According to RPBE, substitutional Cl on the Cu site at the coincidence-site interface of Al-terminated θ-CuAl₂(001) and N-terminated WC-structured TaN(0001) (interfacial solute density of one atom per 1.08 nm², 3:15 surface cells in coincidence at 15°, TaN side strained by 0.1% and -3.7%) (remark: not checked against measurements; an idealized interface, with no sites tried inside the TaN; the solute relaxes over 1 Å off that site) has a segregation energy from its most stable form, off the lattice sites beside an empty Cu site, in bulk CuAl2 (negative if bound) (most stable site) of -2.25 eV.